Computed values

Task: estimate the r2SCAN+rVV10 result for Al (100) (Fm-3m) on a CoSn2 (110) (I4/mcm) substrate.
Answer: work per unit area to separate the interface into two free surfaces 1.89 J/m^2, minimum distance across the interface d_min 2.36 Å and ΔΦ (Al relative to CoSn2) -0.130 eV

Task: estimate the r2SCAN+rVV10 result for MoS2 (0001) (R3m) on a B (10-11) (R-3m) substrate.
Answer: minimum distance across the interface d_min 1.94 Å and interface dipole barrier 0.124 eV